Q: What does PBEsol give for potassium bismuth oxide (KBiO₂) in R-3m, rhombohedral (at a pressure of 7.5 GPa)?
A: The calculated lowest direct bandgap is 1.638 eV.

Task: estimate the MACE-MPA-0 (machine-learned potential) result for ZrTiCu2 in P4mm (+0.5% biaxial strain in the (001) plane).
Answer: mean atomic volume 16 Å3/atom

Task: estimate the PBEsol result for BaTi2O5 in C2.
Answer: harmonic average of the effective mass of holes over crystal directions 2.720 m_0

Experimentally, ZnSe (P63mc) has a band gap of 2.83 eV (wurtzite, 300 K, direct).
Task: estimate the SCAN result for wurtzite zinc(II) selenide.
Answer: calculated lowest direct bandgap 1.832 eV